First-principles data

Calculations on the reaction [C4H10O3Si]H* + Ru(EtCp)2 → [C4H10O3Si]Ru(EtCp)* + EtCpH (Ru(EtCp)2 = bis(ethylcyclopentadienyl)ruthenium) at a full inhibitor layer of butyltrihydroxysilane (bound by Si(nBu)(OH)3 → SiC4H11O3* + H*; 2.8 per nm²) on SiOCH model surface of methylated a-SiO2 (2.8 Si-CH3/nm², 1.4 OH/nm²) (1.45 nm² supercell, gas pressure 10 Pa) with transition-state theory on rev-vdW-DF2//r2SCAN+rVV10 (remark: not checked against measurements; one patch of a glass that a learned potential made; the slab may have a lower form; with estimated vibrations) yield a log10 of the site-normalised net rate (s⁻¹) at 150 °C, parallel reactions not considered of -21.5, a log10 of the site-normalised net rate (s⁻¹) at 250 °C, parallel reactions not considered of -16.9 and a log10 of the site-normalised net rate (s⁻¹) at 350 °C, parallel reactions not considered of -14.3.